| crystal | system | method | remark | molecular adsorption energy (negative if bound) [eV] |
|---|---|---|---|---|
| methylated amorphous SiO2 (a model of SiOCH), with 2.8 Si-CH3 and 1.4 OH per nm² | (1-ethyl-1,4-cyclohexadiene)(ethylbenzene)ruthenium adsorbed, 1.45 nm² cell | optB88-vdW//r2SCAN+rVV10 | not checked against measurements; one patch of a glass that a learned potential made; the slab may have a lower form | -1.13 |